First-principles data

Q: What does rMS-RPBEl give for Pb2RbCsSTe2 (Cm) (shear strain of +1.8% between the [001] and [010] directions)?
A: The computed band-gap energy is 1.1 eV.

Q: What does r2SCANh give for MgBeGe2P4 (I-4) (-2.4% biaxial strain in the (001) plane)?
A: The computed band-gap energy is 1.9 eV.

Task: estimate the PBEsol result for Cu4Zr2Se3S3 (Cm) (-3% biaxial strain in the (001) plane).
Answer: ΔE vs. the undeformed cell 11.90 meV per atom and mean in-plane stress (negative in compression) -3.458 GPa

Task: estimate the DD-PBE0 result for Al2InN3 (P3m1) (-2% strain applied along the [0001] axis).
Answer: computed band-gap energy 2.6 eV

Task: estimate the PBEsol result for ordered In2STe0.5Se1.5 (P1).
Answer: ΔH_f -0.5 eV atom⁻¹

Q: What does HSE06 give for ScNbO4 (F-43m) (remark: doubtful)?
A: The orientationally averaged effective hole mass (harmonic average) is 1.840 m_e.

Q: What does PBEsol give for Ga2Bi2SrO7 (R32) (in the SrBi2Al2O7 lattice)?
A: The lowest q = 0 optical phonon frequency ν_opt (minus sign if imaginary) is -98.32 1/cm, the direction-averaged optical dielectric constant is 4.032, the zero-frequency electronic refractive index (directional average) is 2.008 and the optical birefringence (extraordinary minus ordinary) is -0.180.

Q: What does PBEsol give for IrCsTe2 (P-3m1)?
A: The Voigt–Reuss–Hill shear modulus is 28.65 GPa, the Hill-averaged Young's modulus is 72.31 GPa, the second-order elastic constant C11 is 105.5 GPa, the second-order elastic constant C12 is 36.08 GPa and the second-order elastic constant C13 is 27.55 GPa.

Q: What does r2SCAN+D3(BJ) give for ordered Al0.75Ga0.25Te0.5Se0.25S0.25 (Cm)?
A: The ΔH_f is -0.6 eV atom⁻¹.

Task: estimate the HSE06+BSE result for ordered Mg0.5Zn0.5O (R-3m).
Answer: binding energy E_bind of the lowest momentum-direct exciton 0.416 eV and refractive index at λ = 589 nm from the Bethe–Salpeter equation 1.955

Task: estimate the r2SCAN+D3(BJ) result for Ca4BiTeSBr (I-4m2).
Answer: direction-averaged optical dielectric constant 6.207 and zero-frequency electronic refractive index (directional average) 2.491

Q: What does PET-MAD-S 1.6 (machine-learned potential) give for La4CSeS2 (P2/m)?
A: The lowest q = 0 optical phonon frequency ν_opt (minus sign if imaginary) is 65.75 1/cm.

Q: What does r2SCAN0 give for Hf3Ba4O10 (I4/mmm) (at 8 gigapascals)?
A: The computed minimum direct band gap is 6.450 eV.

Q: What does PET-OMat-S+D3(BJ) (machine-learned potential) give for NbTl2CsTe4 (I-42m)?
A: The Voigt–Reuss–Hill shear modulus is 6.12 GPa, the Hill-averaged Young's modulus is 16.29 GPa, the second-order elastic constant C11 is 38.99 GPa, the second-order elastic constant C12 is 8.50 GPa, the second-order elastic constant C13 is 5.48 GPa and the second-order elastic constant C33 is 29.33 GPa.

Q: What does r2SCAN give for Mo2O3 (R-3c) (+1% strain applied along the [11-20] axis)?
A: The D(E) averaged from about 0.2 eV below to about 0.2 eV above E_F is 0.142 states/eV per atom.

Task: estimate the r2SCAN-L result for Al4W2Nb3Ti3 (I4/mmm).
Answer: D(E) averaged from about 0.4 eV below to about 0.4 eV above E_F 0.721 states/eV per atom and formation energy referenced to the P4/mmm phases of Ti3WAl2 and Nb3WAl2 -7.597 meV per atom

Task: estimate the PBEsol result for Bi2TiSc3P2 (P3m1).
Answer: lowest q = 0 optical phonon frequency ν_opt (minus sign if imaginary) 52.55 1/cm

Q: What does PBEsol give for VNbO5 (Ama2) (biaxial ε_∥ = +2.4%, (001) plane)?
A: The lowest q = 0 optical phonon frequency ν_opt (minus sign if imaginary) is 49.99 1/cm, the direction-averaged optical dielectric constant is 3.698 and the zero-frequency electronic refractive index (directional average) is 1.923.

Task: estimate the LDA result for massicot (PbO) (under biaxial strain of +1% in the (100) plane, other dimensions fixed) (remark: without LO-TO splitting).
Answer: maximum zone-center phonon frequency (no LO-TO splitting) 427 1/cm

Task: estimate the optB88-vdW result for ordered InAs0.25P0.25Sb0.5 (I-4).
Answer: highest Gamma-point phonon wavenumber of the calculated cell 282.6 1/cm and formation energy referenced to the I-42d phases of In2AsSb and In2PSb 0.752 meV per atom

Q: What does PBEsol give for NiZr2Hf (P4/mmm)?
A: The second-order elastic constant C13 is 98.57 GPa, the second-order elastic constant C33 is 159.6 GPa, the second-order elastic constant C44 is 61.28 GPa, the VRH Poisson's ratio is 0.320, the polycrystalline longitudinal elastic wave velocity v_l is 4.540 km s⁻¹ and the S-wave velocity of the polycrystalline material is 2.335 km s⁻¹.

Task: estimate the r2SCAN result for Ca3BSbO3 (P63/mmc).
Answer: orientationally averaged effective hole mass (harmonic average) 0.669 m_e

Q: What does PBEsol give for ordered Ta0.5Nb0.5Pt (C2/m) (biaxial ε_∥ = +2.4%, (001) plane)?
A: The D(E) averaged from about 0.2 eV below to about 0.2 eV above E_F is 0.846 states/eV per atom, the ΔE vs. the undeformed cell is 26.71 meV per atom and the mean in-plane stress (negative in compression) is 10.54 GPa.

Task: estimate the WC result for BiCoS (Pmn21) (biaxial ε_∥ = +2.25%, (010) plane).
Answer: D(E) averaged from about 0.2 eV below to about 0.2 eV above E_F 0.388 states/eV per atom